{"formula": "adsorbate-free Pt(111)", "case": "C atom (in C3NiO3; bonded to O and Ni) of the adsorbed product of the step Ni(CO)4 → Ni(CO)3* + CO*, adsorbed at a surface density of 0.94 × 10¹⁴ per cm²", "xc": "r2SCAN on r2SCAN+rVV10 geometries", "remark": "the program warned about the relaxation's electronic state; the product may have lower forms", "ground-state Bader charge of C [e]": 1.06, "Bader charge on core-ionised C, counting the hole's positive charge [e]": 0.42, "Bader electrons gained by the adsorbate upon core-hole creation (overestimates the charge transfer)": 0.96}
{"formula": "hydroxylated wurtzite ZnO(0001), with 5.6 bridging OH per nm²", "case": "C atom (in C9H21O3Ti; bonded to 3 H and C; one of 6 alike) of the adsorbed product of the step O-H* + Ti(OiPr)4 → O-Ti(OiPr)3* + iPrOH, coverage 0.92 per nm²", "xc": "r2SCAN on r2SCAN+rVV10 geometries", "remark": "the slab has an unscreened polarization field; the product may have lower forms", "ground-state Bader charge of C [e]": -0.02, "Bader charge on core-ionised C, counting the hole's positive charge [e]": -1.11, "Bader electrons gained by the adsorbate upon core-hole creation (overestimates the charge transfer)": 0.13, "spread of initial-state C 1s binding-energy shifts over like sites (maximum minus minimum) [eV]": 0.65}
{"formula": "Mo(110)-(2×1) with 0.5 ML of O in threefold hollow sites", "case": "C atom (in C12H10Co2O6; bonded to 3 C and Co) of reacted dicobalt hexacarbonyl tert-butylacetylene (rearranged), adsorbed at a surface density of 0.55 × 10¹⁴ per cm²", "xc": "r2SCAN on r2SCAN+rVV10 geometries", "remark": "other products may be lower", "ground-state Bader charge of C [e]": -0.08, "Bader charge on core-ionised C, counting the hole's positive charge [e]": -1.21, "Bader electrons gained by the adsorbate upon core-hole creation (overestimates the charge transfer)": 0.74}
{"formula": "bare NiSi(010), in the setting Pnma, whose b is the shortest axis", "case": "C atom (bonded to H, 2 C and Ru; one of 4 alike) of intact adsorbed Ru(EtCp)2, coverage 0.44 per nm²", "xc": "r2SCAN on r2SCAN+rVV10 geometries", "remark": "the thin slab distorts; the surface is metastable, as it has a lower form; partly dissociated, with a bond stretched by over 18%", "ground-state Bader charge of C [e]": -0.20, "Bader charge on core-ionised C, counting the hole's positive charge [e]": -1.25, "Bader electrons gained by the adsorbate upon core-hole creation (overestimates the charge transfer)": 0.72, "spread of initial-state C 1s binding-energy shifts over like sites (maximum minus minimum) [eV]": 0.07}
{"formula": "OH-terminated anatase TiO2(001) (4.7 terminal OH nm⁻²)", "case": "C atom (in C2H4O; bonded to 3 H and C) of reacted MeCHO (turned into C2H5O2 (with OH from the slab, on Ti)), adsorbed at a surface density of 0.78 × 10¹⁴ per cm²", "xc": "r2SCAN on r2SCAN+rVV10 geometries", "remark": "the real surface's full reconstruction is left out; other products may be lower", "ground-state Bader charge of C [e]": 0.01, "Bader charge on core-ionised C, counting the hole's positive charge [e]": -1.11, "Bader electrons gained by the adsorbate upon core-hole creation (overestimates the charge transfer)": 0.23}
{"formula": "aminated monoclinic HfO2(001), with 3.8 bridging NH2 and 3.8 bridging OH per nm²", "case": "C atom (in C6O6W; bonded to O and W, and to N of the surface) of reacted W(CO)6 (turned into C6H2NO6W (with NH2 from the slab, on Hf)), coverage 0.95 per nm²", "xc": "r2SCAN on r2SCAN+rVV10 geometries", "remark": "the surface is metastable, as it has a lower form; other products may be lower; less sure, as electrons probably drifted into a level that the hole pulls down", "Bader charge on core-ionised C, counting the hole's positive charge [e]": 0.16, "Bader electrons gained by the adsorbate upon core-hole creation (overestimates the charge transfer)": 0.86}
{"formula": "clean monoclinic ZrO2(-111) surface", "case": "C atom (in C3H9Si; bonded to 3 H and Si; one of 3 alike) of reacted SiMe3F (split into C3H9Si (on O) and F (on Zr)), adsorbed at a surface density of 0.75 × 10¹⁴ per cm²", "xc": "r2SCAN on r2SCAN+rVV10 geometries", "remark": "other products may be lower", "ground-state Bader charge of C [e]": -0.77, "Bader charge on core-ionised C, counting the hole's positive charge [e]": -1.42, "Bader electrons gained by the adsorbate upon core-hole creation (overestimates the charge transfer)": 0.13, "spread of initial-state C 1s binding-energy shifts over like sites (maximum minus minimum) [eV]": 0.36}
{"formula": "pristine GaAs(110)", "case": "C atom (bonded to 2 F and C, and to Ga of the surface) of intact adsorbed hexafluorobutadiene, adsorbed at a surface density of 0.74 × 10¹⁴ per cm²", "xc": "r2SCAN on r2SCAN+rVV10 geometries", "ground-state Bader charge of C [e]": 0.89, "Bader charge on core-ionised C, counting the hole's positive charge [e]": 0.18, "Bader electrons gained by the adsorbate upon core-hole creation (overestimates the charge transfer)": 0.43}
{"formula": "adsorbate-free Ir(111)", "case": "C atom (in a molecule with no bond to the surface; bonded to H, N and 2 C; one of 2 alike) of intact adsorbed SiH3(NiPr2), adsorbed at a surface density of 0.98 × 10¹⁴ per cm²", "xc": "r2SCAN on r2SCAN+rVV10 geometries", "remark": "at best metastable, as a reacted form is lower", "ground-state Bader charge of C [e]": 0.41, "Bader charge on core-ionised C, counting the hole's positive charge [e]": -0.71, "Bader electrons gained by the adsorbate upon core-hole creation (overestimates the charge transfer)": 0.32}
{"formula": "4H-SiC", "sg": "P6_3mc, #186", "case": "Ti–F defect pair (Ti_Si–F_i), 4H polytype, +1 charge state, Si site with 4 C neighbors at 1.88–1.89 Å", "xc": "r²SCAN", "C Bader charge averaged over 3 atoms located 2.1 Å from the center of the defect [e]": -2.46, "Bader atomic charge at a single C site (distance to defect centre: 2.4 Å) [e]": -1.49, "Bader atomic charge at a single C site (distance to defect centre: 3.0 Å) [e]": -2.57, "Bader atomic charge at a single Si site (distance to defect centre: 3.1 Å) [e]": 2.75, "Si Bader charge averaged over 5 atoms located 3.2 Å from the center of the defect [e]": 2.72, "Bader atomic charge at a single Si site (distance to defect centre: 3.3 Å) [e]": 2.74}
{"formula": "hydroxylated h-La2O3(0001) with 10.0 OH nm⁻²", "case": "C atom (in C6H16N2Zr; bonded to 3 H and N; one of 2 alike) of the adsorbed product of the step O-H* + O-Zr(NEtMe)3* → (O)2Zr(NEtMe)2* + HNEtMe (earlier: Zr(NEtMe)4 binds at O-H and loses NEtMe as HNEtMe), adsorbed at a surface density of 0.83 × 10¹⁴ per cm²", "xc": "r2SCAN on r2SCAN+rVV10 geometries", "remark": "one of several forms of this termination; the surface is metastable, as it has a lower form; the product may have lower forms; a little less sure, as it converged slowly", "Bader charge on core-ionised C, counting the hole's positive charge [e]": -0.76, "Bader electrons gained by the adsorbate upon core-hole creation (overestimates the charge transfer)": 0.14}
{"formula": "Ti5Si3", "sg": "P63/mcm", "case": "C trapped at a vacancy of Ti, the lowest of the inequivalent Ti sites, C next to 5 Ti", "xc": "r²SCAN", "C Bader charge [e]": -1.76, "C Bader volume [Å^3]": 14.6}
{"formula": "α-cristobalite SiO2(101) with 4.9 single silanols per nm²", "case": "C atom (in CH2Zn; bonded to 2 H and Zn) of the adsorbed product of the step O-ZnMe* + H → O-Zn(CH2)* + H2 (earlier: ZnMe2 binds at O-H and loses Me as CH4), coverage 0.61 per nm²", "xc": "r2SCAN on r2SCAN+rVV10 geometries", "remark": "the product may have lower forms", "ground-state Bader charge of C [e]": -0.47, "C atomic spin moment (ground state) [μ_B]": 0.46}
{"formula": "bare Ta(110)", "case": "C atom (in C2H5Al; bonded to 2 H and Al, and to 2 Ta of the surface) of reacted AlMe2Cl (split into C2H5Al (on Ta), H (on Ta) and Cl (on Ta)), coverage 0.81 per nm²", "xc": "r2SCAN on r2SCAN+rVV10 geometries", "remark": "other products may be lower", "ground-state Bader charge of C [e]": -1.20, "Bader charge on core-ionised C, counting the hole's positive charge [e]": -1.58, "Bader electrons gained by the adsorbate upon core-hole creation (overestimates the charge transfer)": 0.81}
{"formula": "adsorbate-free Cu(111)", "case": "C atom (bonded to 3 H and Si; one of 3 alike) of intact adsorbed SiMe3(OH), adsorbed at a surface density of 1.14 × 10¹⁴ per cm²", "xc": "r2SCAN on r2SCAN+rVV10 geometries", "ground-state Bader charge of C [e]": -0.73, "spread of initial-state C 1s binding-energy shifts over like sites (maximum minus minimum) [eV]": 0.20}
{"formula": "an extra C atom in amorphous Ta50Si20N30", "case": "in one cell, at the most stable site, with nearby atoms Ta 2.11, Ta 2.11, Ta 2.19, Ta 2.25, Ta 2.43, Ta 2.44 Å away", "xc": "r²SCAN", "remark": "a learned potential made the glass", "net Bader charge of the carbon atom [e]": -1.81, "approximate V̄_C per atom [Å^3]": 3.0, "Δr_max over all host atoms (found for Si) [Å]": 0.61}
{"formula": "hydroxylated α-Al2O3(0001), with 5.1 terminal OH and 5.1 bridging OH per nm²", "case": "C atom (in C6H8N, which has no bond to the surface; bonded to 2 C and N) of reacted aniline (turned into C6H8N (with H from the slab, with no bond to the surface)), coverage 0.73 per nm²", "xc": "r2SCAN on r2SCAN+rVV10 geometries", "remark": "other products may be lower", "ground-state Bader charge of C [e]": 0.31, "Bader charge on core-ionised C, counting the hole's positive charge [e]": -0.89, "Bader electrons gained by the adsorbate upon core-hole creation (overestimates the charge transfer)": 0.08}
{"formula": "hydroxyl-terminated bixbyite Y2O3(111) with 3.1 bridging OH groups per square nanometer", "case": "C atom (in C2H6In; bonded to 3 H and In; C-In 2.17 Å) of the adsorbed product of the step O-H* + InMe3 → O-InMe2* + CH4, adsorbed at a surface density of 0.52 × 10¹⁴ per cm²", "xc": "r2SCAN on r2SCAN+rVV10 geometries", "remark": "the product may have lower forms", "ground-state Bader charge of C [e]": -0.41, "Bader charge on core-ionised C, counting the hole's positive charge [e]": -1.21, "Bader electrons gained by the adsorbate upon core-hole creation (overestimates the charge transfer)": 0.18}
{"formula": "Si3N4(0001) (β phase, NH2: 6.0 nm⁻², NH: 6.0 nm⁻²)", "case": "C atom (in C5H4F3O2, which has no bond to the surface; bonded to 3 H and C) of reacted trifluoroacetylacetone (enol) (split into C5H4F3O2 (with no bond to the surface) and H (on N)), adsorbed at a surface density of 0.67 × 10¹⁴ per cm²", "xc": "r2SCAN on r2SCAN+rVV10 geometries", "remark": "other products may be lower", "ground-state Bader charge of C [e]": 0.06, "Bader charge on core-ionised C, counting the hole's positive charge [e]": -1.08, "Bader electrons gained by the adsorbate upon core-hole creation (overestimates the charge transfer)": 0.06}
{"formula": "sphalerite-type ZnS(110) with one H2S for each top-layer Zn, one third of them dissociated into SH and H", "case": "C atom (in C6H7N; bonded to 2 C and N) of reacted aniline (bonded to the surface, from which H2S came loose), adsorbed at a surface density of 0.82 × 10¹⁴ per cm²", "xc": "r2SCAN on r2SCAN+rVV10 geometries", "remark": "the surface is metastable, as it has a lower form; other products may be lower", "ground-state Bader charge of C [e]": 0.45, "Bader charge on core-ionised C, counting the hole's positive charge [e]": -0.89, "Bader electrons gained by the adsorbate upon core-hole creation (overestimates the charge transfer)": 0.15}
{"formula": "an extra C atom in amorphous W2C", "case": "in one cell, at the highest saddle of the easiest endless path, with nearby atoms C 1.90, C 1.91, W 2.04, W 2.07, W 2.16, W 2.21, W 2.48 Å away", "xc": "r²SCAN", "remark": "a learned potential made the glass", "net Bader charge of the carbon atom [e]": -1.07, "approximate V̄_C per atom [Å^3]": 5.5, "Δr_max over all host atoms (found for W) [Å]": 0.27}
{"formula": "adsorbate-free Al(111)", "case": "C atom (in CO; bonded to O, and to Al of the surface) of the adsorbed product of the step Ni(CO)4 → Ni(CO)3* + CO*, adsorbed at a surface density of 0.91 × 10¹⁴ per cm²", "xc": "r2SCAN on r2SCAN+rVV10 geometries", "remark": "the product may have lower forms", "ground-state Bader charge of C [e]": 0.60, "Bader charge on core-ionised C, counting the hole's positive charge [e]": -0.06, "Bader electrons gained by the adsorbate upon core-hole creation (overestimates the charge transfer)": 1.11}
{"formula": "θ-TaN(0001), with a full layer of NH in the places of the next N", "case": "C atom (in C6H18HfN3; bonded to 3 H and N; one of 6 alike) of the adsorbed product of the step N-H* + Hf(NMe2)4 → N-Hf(NMe2)3* + HNMe2, coverage 1.12 per nm²", "xc": "r2SCAN on r2SCAN+rVV10 geometries", "remark": "an idealized termination; the program warned about the relaxation's electronic state; the product may have lower forms; the hole is probably overscreened in this small cell", "Bader charge on core-ionised C, counting the hole's positive charge [e]": -0.76, "Bader electrons gained by the adsorbate upon core-hole creation (overestimates the charge transfer)": 0.38}
{"formula": "clean Ge(100)-p(2×2) with buckled dimers", "case": "C atom (bonded to O and Co; one of 5 alike) of intact adsorbed dicobalt hexacarbonyl tert-butylacetylene, adsorbed at a surface density of 0.78 × 10¹⁴ per cm²", "xc": "r2SCAN on r2SCAN+rVV10 geometries", "remark": "partly dissociated, with a bond stretched by over 18%; less sure, as electrons probably drifted into a level that the hole pulls down", "Bader charge on core-ionised C, counting the hole's positive charge [e]": 0.45, "Bader electrons gained by the adsorbate upon core-hole creation (overestimates the charge transfer)": 0.36}